Calculated properties

Within DFT-PBEsol, Zr3C2O (C2/m) is found to have a DOS within ~0.4 eV of E_F of 0.267 states/eV per atom.

Within DFT-r2SCAN, SrRu2Ge2 (No. 139) is found to have a DOS within ~0.4 eV of E_F of 0.451 states/eV per atom.

Within r2SCAN+rVV10, a neutral vacancy on the selenium sublattice (V_Se) (site 5 of 5) in a sheet of TiSn4Se10 (30-atom host supercell, chemical potentials taken from the elemental phases) is found to have a defect formation enthalpy ΔH_f of 1.49 eV.

Sb substituting for Si (site 5 of 7) in GeSi15 (R3) (1 in 30) was studied in r2SCAN-L, where its DOS within ~0.4 eV of E_F equals 0.188 states/eV per atom.